First-principles data

crystal & case & method & remark & total ionization cross section at an incident electron energy of 8 eV [Å²] & total ionization cross section at an incident electron energy of 10 eV [Å²] & total ionization cross section at an incident electron energy of 12 eV [Å²] & total ionization cross section at an incident electron energy of 15 eV [Å²] & total ionization cross section at an incident electron energy of 20 eV [Å²] & total ionization cross section at an incident electron energy of 30 eV [Å²] \\
\hline
gaseous Os(OH)3 & name: trihydroxoosmium & binary-encounter-Bethe (BEB) theory on G0W0 levels//ωB97X-D3(BJ) & not checked against measurements & 0.00935 & 0.625 & 1.34 & 2.76 & 5.36 & 8.97 \\
gaseous Ru(vtms)(CO)4 & name: tetracarbonyl(vinyltrimethylsilane)ruthenium & binary-encounter-Bethe (BEB) theory on Hartree-Fock orbitals with an ωB97M-V threshold & not checked against measurements & 0.00576 & 0.429 & 1.19 & 3.44 & 9.11 & 19.1 \\
gaseous GaEt & name: ethylgallium & binary-encounter-Bethe (BEB) theory on G0W0 levels//ωB97X-D3(BJ) & not checked against measurements & 0.0934 & 0.643 & 1.13 & 2.37 & 4.64 & 7.58 \\
gaseous Cu(nacnac)(N2) & name: (N,N'-dimethyl-2,4-pentanediiminato)(dinitrogen)copper & binary-encounter-Bethe (BEB) theory on Hartree-Fock orbitals with an ωB97M-V threshold & not checked against measurements & 0.442 & 1.11 & 1.94 & 3.66 & 8.32 & 16.2 \\